First-principles data

compound & case & functional & remark & result \\
\hline
HfCl$_4$ adsorbed on F-terminated Si(111), with one F on each top Si atom & undissociated, 0.87 molecules/nm² & RPA+rSE@PBEsol//r2SCAN+rVV10 & not checked against measurements; an idealized termination; at best metastable, as a reacted form is lower in r2SCAN+rVV10 & electronic adsorption energy ΔE$_{ads}$, exothermic negative -0.35 eV \\
3-hexyne adsorbed on amorphous SiO2 with 4.1 F per nm² & undissociated, 0.69 molecules/nm² & ωB97M-V//r2SCAN+rVV10 & not checked against measurements; one small patch, and a learned potential made the glass; the surface is metastable, as it has a lower form & electronic adsorption energy ΔE$_{ads}$, exothermic negative -0.64 eV \\
SiH2(NEt2)2 adsorbed on hydroxylated α-Al2O3(0001), with 15.3 bridging OH per nm² & coverage 0.73 per nm², intact & r2SCAN+rVV10 & not checked against measurements & electronic adsorption energy ΔE$_{ads}$, exothermic negative -0.84 eV \\
CpH adsorbed on Ru(0001), with a full layer of H in fcc hollows & undissociated, 0.99 molecules/nm² & rev-vdW-DF2 & not checked against measurements & electronic adsorption energy ΔE$_{ads}$, exothermic negative -0.45 eV \\
aniline adsorbed on bare monoclinic HfO2(001) & undissociated, 0.95 molecules/nm² & HSE06-D3//r2SCAN+rVV10 & the surface is metastable, as it has a lower form & electronic adsorption energy ΔE$_{ads}$, exothermic negative -1.73 eV \\
NH$_3$ adsorbed on (CH$_3$)$_3$CN-precovered Mo(110) with 2.9 (CH$_3$)$_3$CN per nm² & cell cross-section 1.75 nm^2 & RPBE//rev-vdW-DF2 & the same calculation in rev-vdW-DF2 missed its lab check on clean surfaces & adsorbate binding energy (negative = attractive) -0.12 eV \\